Calculations on orthorhombic V6BaO16 (space group Amm2, No. 38) with PBE+U yield a magnetic moment per atom of 0.00 Bohr magnetons per atom.